{"compound": "ZnSiN2", "space_group": "P3m1", "system": "uniaxially strained by -1.6% along [1-100]", "method": "PBEsol", "ΔE vs. the undeformed cell [meV per atom]": 2.262, "tension-positive uniaxial stress [GPa]": -4.207}
{"compound": "ScTiInC", "space_group": "P-6m2", "system": "[0001]–[11-20] shear strain: +1.8%", "method": "PET-OMat-S (machine-learned potential)", "ΔE vs. the undeformed cell [meV per atom]": 0.885, "σ_shear [GPa]": 0.940}
{"compound": "ordered Cd0.5Zn0.5Se0.5Te0.5", "space_group": "Pmm2", "system": "under biaxial strain of -2.4% in the (100) plane, other dimensions fixed", "method": "Stillinger-Weber (force field)", "ΔE vs. the undeformed cell [meV per atom]": 13.48, "mean in-plane stress σ∥ (positive = tensile) [GPa]": -3.389}
{"compound": "TaSnS2", "space_group": "P6_3/mmc", "system": "(0001) plane strained biaxially by +2%", "method": "PET-MAD-S 1.6 (machine-learned potential)", "ΔE vs. the undeformed cell [meV per atom]": 9.870, "mean in-plane stress σ∥ (positive = tensile) [GPa]": 3.655}
{"compound": "HfVO4", "space_group": "Cmmm", "system": "uniaxially strained by -1% along [001]", "method": "PET-OMat-S (machine-learned potential)", "ΔE vs. the undeformed cell [meV per atom]": 1.148, "tension-positive uniaxial stress [GPa]": -3.202}
{"compound": "ordered ZnS0.5Se0.5", "space_group": "P3m1", "system": "under biaxial strain of +3% in the (0001) plane, other dimensions fixed", "method": "PBE", "ΔE vs. the undeformed cell [meV per atom]": 16.46, "mean in-plane stress σ∥ (positive = tensile) [GPa]": 3.908}
{"compound": "GeS", "space_group": "R3m", "system": "(0001) plane strained biaxially by -4.5%", "method": "optB86b-vdW", "ΔE vs. the undeformed cell [meV per atom]": 26.31, "mean in-plane stress σ∥ (positive = tensile) [GPa]": -3.603}
{"compound": "BaAgAs", "space_group": "P6_3/mmc", "system": "(10-10) plane strained biaxially by +1.5%", "method": "PBEsol", "ΔE vs. the undeformed cell [meV per atom]": 3.640, "mean in-plane stress σ∥ (positive = tensile) [GPa]": 1.430}
{"compound": "ordered Ge0.125Si0.875", "space_group": "Pm", "system": "ε = +2.4% along [001], all other strain components zero", "method": "GFN1-xTB (tight binding)", "ΔE vs. the undeformed cell [meV per atom]": 5.617, "tension-positive uniaxial stress [GPa]": 3.285}
{"compound": "Na2LiSbO4", "space_group": "P-6m2", "system": "(0001) plane strained biaxially by -0.5%", "method": "PBE", "ΔE vs. the undeformed cell [meV per atom]": 0.383, "mean in-plane stress σ∥ (positive = tensile) [GPa]": -0.869}
{"compound": "Fe4Co", "space_group": "Fmmm", "system": "(001) plane strained biaxially by +1%", "method": "EAM (force field)", "ΔE vs. the undeformed cell [meV per atom]": 2.393, "mean in-plane stress σ∥ (positive = tensile) [GPa]": 3.232}
{"compound": "ordered Cd0.5Hg0.5Se0.5Te0.5", "space_group": "P3m1", "system": "[0001]–[11-20] shear strain: +6.75%", "method": "Stillinger-Weber (force field)", "ΔE vs. the undeformed cell [meV per atom]": 7.755, "σ_shear [GPa]": 1.186}
{"compound": "Hf3TaNb2C6", "space_group": "P-3m1", "system": "+2.4% biaxial strain in the (11-20) plane", "method": "PET-MAD-S 1.6 (machine-learned potential)", "ΔE vs. the undeformed cell [meV per atom]": 21.43, "mean in-plane stress σ∥ (positive = tensile) [GPa]": 11.72}
{"compound": "FePtPdNi", "space_group": "Pmmm", "system": "(010) plane strained biaxially by -4.5%", "method": "EAM (force field)", "ΔE vs. the undeformed cell [meV per atom]": 35.27, "mean in-plane stress σ∥ (positive = tensile) [GPa]": -10.61}
{"compound": "La2AlNiO6", "space_group": "P4/mmm", "system": "under biaxial strain of +1% in the (001) plane, other dimensions fixed", "method": "SevenNet-0 (machine-learned potential)", "ΔE vs. the undeformed cell [meV per atom]": 2.803, "mean in-plane stress σ∥ (positive = tensile) [GPa]": 3.857}
{"compound": "In4PAsSb2", "space_group": "P3m1", "system": "-2.25% biaxial strain in the (0001) plane, other dimensions held", "method": "PBE", "ΔE vs. the undeformed cell [meV per atom]": 11.25, "mean in-plane stress σ∥ (positive = tensile) [GPa]": -2.602}
{"compound": "PdNi", "space_group": "R-3m", "system": "+1.5% biaxial strain in the (0001) plane, other dimensions held", "method": "SevenNet-0 (machine-learned potential)", "ΔE vs. the undeformed cell [meV per atom]": 6.115, "mean in-plane stress σ∥ (positive = tensile) [GPa]": 4.663}
{"compound": "InAlO3", "space_group": "R3c", "system": "uniaxially strained by +1.5% along [1-100]", "method": "PBEsol", "ΔE vs. the undeformed cell [meV per atom]": 1.957, "tension-positive uniaxial stress [GPa]": 4.251}
{"compound": "ordered Si1.5Ge1.5N4", "space_group": "Pm", "system": "(001) plane strained biaxially by -2.25%", "method": "r²SCAN", "ΔE vs. the undeformed cell [meV per atom]": 16.00, "mean in-plane stress σ∥ (positive = tensile) [GPa]": -10.29}
{"compound": "In4Al2As3Sb3", "space_group": "P3m1", "system": "uniaxially strained by -0.8% along [11-20]", "method": "PET-OMat-S (machine-learned potential)", "ΔE vs. the undeformed cell [meV per atom]": 0.432, "tension-positive uniaxial stress [GPa]": -0.538}
{"compound": "t-ZrO2", "system": "(110) plane strained biaxially by +2%", "method": "PET-OMAD-S (machine-learned potential)", "ΔE vs. the undeformed cell [meV per atom]": 10.29, "mean in-plane stress σ∥ (positive = tensile) [GPa]": 7.008}
{"compound": "Ge2SiN4", "space_group": "R3m", "system": "+1.5% biaxial strain in the (0001) plane, other dimensions held", "method": "PBE", "remark": "doubtful", "ΔE vs. the undeformed cell [meV per atom]": 8.154}
{"compound": "Pd5TlAs", "space_group": "P4/mmm", "system": "+1% uniaxial strain along [100]", "method": "PET-OMat-S (machine-learned potential)", "ΔE vs. the undeformed cell [meV per atom]": 0.505, "tension-positive uniaxial stress [GPa]": 0.926}
{"compound": "CaTiB4C4", "space_group": "P4/m", "system": "under biaxial strain of -3% in the (001) plane, other dimensions fixed", "method": "PET-OMat-S (machine-learned potential)", "ΔE vs. the undeformed cell [meV per atom]": 42.00, "mean in-plane stress σ∥ (positive = tensile) [GPa]": -25.41}